First-principles data

one Ru atom on free-standing monolayer 1T-PtSe2 with one Pt vacancy by rev-vdW-DF2 on r2SCAN+rVV10 geometries (remark: the same calculation in r2SCAN+rVV10 missed its lab check; a much deeper state that heals the lattice may be missing; a lower state that displaces an atom of the sheet isn't counted) → E_b at the lowest-energy site, relative to the free atom (positive = bound) 6.51 eV, energy at the most stable site relative to an adatom on the pristine sheet -3.00 eV
one In atom on free-standing pristine monolayer 1T-TiS2 by HSE06+rVV10 on r2SCAN+rVV10 geometries (remark: the same calculation in r2SCAN+rVV10 missed its lab check) → E_b at the lowest-energy site, relative to the free atom (positive = bound) 2.79 eV, transition-state energy for penetration relative to the free atom 1.34 eV
one W atom on free-standing monolayer 1H-WSe2 with one Se vacancy in the upper face by rev-vdW-DF2 on r2SCAN+rVV10 geometries (remark: the same calculation in r2SCAN+rVV10 missed its lab check) → E_b at the lowest-energy site, relative to the free atom (positive = bound) 5.20 eV, transition-state energy for penetration relative to the free atom -1.30 eV, energy at the most stable site relative to an adatom on the pristine sheet -3.88 eV, energy change from an adatom on the pristine sheet to the transition state for crossing the sheet 0.02 eV
Cu [Fm-3m], Al_Cu + H_i defect complex, 108-site supercell, pair separation 4.00 Å, 1 common host neighbor, H coordinated by 6 Cu by RPBE on rescaled r2SCAN geometries (remark: not checked against measurements) → E_b (positive if bound) 0.006 eV